Calculated properties

Compound & Method & Remark & Result \\
\hline
single Co adatom on Al(111) with Ga in a quarter of its top layer & transition-state theory on r2SCAN+rVV10 & not checked against measurements; the adatom is metastable, as it's lower once it enters or rearranges the surface; functionals disagree on its spin; the added element's arrangement is assumed; the prefactor is assumed, and may be tenfold off & kex per path, adatom ↔ surface atom (T = 25 °C) 2e+10 s⁻¹; kex per path, adatom ↔ surface atom (T = 100 °C) 5.8e+10 s⁻¹ \\
single Pt atom adsorbed on Cu(100) at a biaxial strain of −3% & transition-state theory on RPBE with r2SCAN+rVV10's prefactor & not checked against measurements; the prefactor is assumed, and may be tenfold off & kex per path, adatom ↔ surface atom (T = 25 °C) 0.010 s⁻¹; kex per path, adatom ↔ surface atom (T = 100 °C) 8.0 s⁻¹; kex per path, adatom ↔ surface atom (T = 250 °C) 16000 s⁻¹; kex per path, adatom ↔ surface atom (T = 400 °C) 1.1e+06 s⁻¹ \\
one Al atom adsorbed on the Au(111) slab with an applied equibiaxial tensile strain of 1.5% & transition-state theory on PBEsol with r2SCAN+rVV10's prefactor & not checked against measurements; the adatom is metastable, as it's lower once it enters or rearranges the surface; the prefactor is assumed, and may be tenfold off & kex per path, adatom ↔ surface atom (T = 25 °C) 1.8e+08 s⁻¹; kex per path, adatom ↔ surface atom (T = 100 °C) 1.4e+09 s⁻¹; kex per path, adatom ↔ surface atom (T = 250 °C) 1.5e+10 s⁻¹; kex per path, adatom ↔ surface atom (T = 400 °C) 5.3e+10 s⁻¹ \\
single Co adatom on Ta(110) with Sb in a quarter of its top layer & transition-state theory on PBEsol with r2SCAN+rVV10's prefactor & not checked against measurements; the adatom is metastable, as it's lower once it enters or rearranges the surface; the adatom is partly embedded, or the surface buckles under it; functionals disagree on its spin; the added element's arrangement is assumed; the prefactor is assumed, and may be tenfold off & kex per path, adatom ↔ surface atom (T = 25 °C) 3.3e+08 s⁻¹; kex per path, adatom ↔ surface atom (T = 100 °C) 2.2e+09 s⁻¹; kex per path, adatom ↔ surface atom (T = 250 °C) 2e+10 s⁻¹; kex per path, adatom ↔ surface atom (T = 400 °C) 6.7e+10 s⁻¹ \\
a single Ru adatom on two layers of pseudomorphic Co on Rh(111) & transition-state theory on PBEsol & not checked against measurements; it's partly embedded in the top layer; functionals disagree on its spin; the added element's arrangement is assumed; the prefactor is assumed, and may be tenfold off & kex per path, adatom ↔ surface atom (T = 25 °C) 2e+06 s⁻¹; kex per path, adatom ↔ surface atom (T = 100 °C) 3.6e+07 s⁻¹; kex per path, adatom ↔ surface atom (T = 250 °C) 1e+09 s⁻¹; kex per path, adatom ↔ surface atom (T = 400 °C) 6.3e+09 s⁻¹ \\
Pt_1 on Mo(100) & transition-state theory on PBEsol & the same calculation in r2SCAN+rVV10 missed its lab check on barriers; a lower route may have been missed; probably depends on the cell's size; the prefactor is assumed, and may be tenfold off & kex per path, adatom ↔ surface atom (T = 25 °C) 0.00065 s⁻¹; kex per path, adatom ↔ surface atom (T = 100 °C) 0.85 s⁻¹; kex per path, adatom ↔ surface atom (T = 250 °C) 3100 s⁻¹; kex per path, adatom ↔ surface atom (T = 400 °C) 290000 s⁻¹ \\
single W adatom on Ru(0001) with Ge in a quarter of its top layer & transition-state theory on PBEsol & not checked against measurements; the added element's arrangement is assumed; the prefactor is assumed, and may be tenfold off & kex per path, adatom ↔ surface atom (T = 25 °C) 2.2e-06 s⁻¹; kex per path, adatom ↔ surface atom (T = 100 °C) 0.014 s⁻¹; kex per path, adatom ↔ surface atom (T = 250 °C) 330 s⁻¹; kex per path, adatom ↔ surface atom (T = 400 °C) 94000 s⁻¹ \\
Os_1 on Ir(100) & transition-state theory on r2SCAN+rVV10 & this method missed its lab check on barriers; the prefactor is assumed, and may be tenfold off & kex per path, adatom ↔ surface atom (T = 25 °C) 250 s⁻¹; kex per path, adatom ↔ surface atom (T = 100 °C) 25000 s⁻¹; kex per path, adatom ↔ surface atom (T = 250 °C) 4.7e+06 s⁻¹; kex per path, adatom ↔ surface atom (T = 400 °C) 8.5e+07 s⁻¹ \\